Simulation summary

Sr4Ti3O10 (Ruddlesden-Popper) (epitaxial (001) film fully strained on SrRuO3, I4/mmm phase) was studied in r2SCAN+rVV10 (remark: not checked against measurements), where its energy cost of straining the stress-free cell equals 7.9 meV per formula unit, its average in-plane stress (tensile positive) equals 1.4 GPa and its biaxial misfit strain (+ tensile, − compressive) equals 0.42 %.
Within GGA-PBEsol, the rutile modification of TiO2 (C2/m phase, (111) film under 50% of the coherent epitaxial strain for RuO2) (remark: not checked against measurements) is found to have an energy cost of straining the stress-free cell of 6.8 meV per formula unit, an average in-plane stress (tensile positive) of -2.3 GPa, an imposed in-plane lattice strain via the basal cell edge (+ = tensile) of -1.38 % and an in-plane epitaxial strain applied through c (positive for tension) of 2.63 %.
Within GGA-PBEsol, the rutile modification of TiO2 ((001)-oriented film under -2% biaxial strain, space group P42/mnm) (remark: not checked against measurements) is found to have an energy cost of straining the stress-free cell of 28.7 meV per formula unit and an average in-plane stress (tensile positive) of -7.7 GPa.
Within r2SCAN+rVV10, the perovskite compound SrTiO3 ((111)-oriented film under -2% biaxial strain, space group P-1) (remark: not checked against measurements) is found to have an energy cost of straining the stress-free cell of 55.1 meV per formula unit and an average in-plane stress (tensile positive) of -7.9 GPa.